Calculated properties

compound; symmetry; theory; result
LiUO2(BO3); P21/c; r²SCAN; "mh* along c 0.47 m0; mh* along b 4.2 m0"
Sc4Cr2Ga3C3; C2/c; r²SCAN; "Sc 3d PDOS per atom integrated over occupied states 1.8; EF-referenced center of mass of the occupied Sc 3d partial DOS -2.42 eV; Cr 3d PDOS per atom integrated over occupied states 5.0; EF-referenced center of mass of the occupied Cr 3d partial DOS -2.32 eV; Ga 4s PDOS per atom integrated over occupied states 1.2; EF-referenced center of mass of the occupied Ga 4s partial DOS -6.23 eV"